Calculated properties

r2SCAN+rVV10 run on Co2Zn3Sb4 (P21) finished: volume = 18.2 Å³/atom
r2SCAN meta-GGA run on Y4Ge (P-1, No. 2) finished: volume = 29.0 Å³/atom